First-principles data

DFT (r2SCAN) gives a Zn atom (neighbours O at 1.94, 1.94, 2.00 and 2.14 Å; nearest metal Zn at 2.90 Å; 3.81 Å from the defect) at interstitial H (charge +1; as a hydroxyl; nearest metals Zn at 2.3 Å, Zn at 2.4 Å, Zn at 2.4 Å, Zn at 2.6 Å and Zn at 2.6 Å) in amorphous In-Zn-O with In:Zn = 1:3 (remark: such values missed their lab check; a learned potential made the glass) a quadrupole coupling C_Q of ⁶⁷Zn of 38.5 MHz and a field-gradient asymmetry η of 0.44. LAK on r2SCAN geometries predicts that a Zn atom (bonded to 4 O; 2.47 Å from the defect) at interstitial H (charge +1; as a hydroxyl; nearest metals Zn at 2.3 Å, Zn at 2.4 Å, Zn at 2.5 Å, Zn at 2.7 Å and Zn at 3.0 Å) in amorphous Ga-Zn-O with Ga:Zn = 1:5 (remark: such values missed their lab check; a learned potential made the glass) has a quadrupole coupling C_Q of ⁶⁷Zn of 24.3 MHz. HSE06 on r2SCAN geometries predicts that a Zn atom (bonded to 4 O at 1.90 to 2.10 Å) in amorphous InGaZnO4 with a low mass density of 4.75 g cm⁻³ (non-defective cell, melt-quench realization 1) (remark: such values missed their lab check; a learned potential made the glass) has a quadrupole coupling C_Q of ⁶⁷Zn of 27.2 MHz. HSE06 on r2SCAN geometries gives a Zn atom (bonded to 3 O; to 4 O without the defect; 1.49 Å from the defect) at an O vacancy (charge 0; the missing O was bonded to 4 Zn; nearest metals Zn at 1.5 Å, Zn at 1.5 Å, Zn at 1.8 Å, Ga at 2.9 Å and Zn at 3.0 Å) in amorphous Ga-Zn oxide (Ga:Zn = 1:2) (remark: such values missed their lab check; a learned potential made the glass) a quadrupole coupling C_Q of ⁶⁷Zn of -7.9 MHz.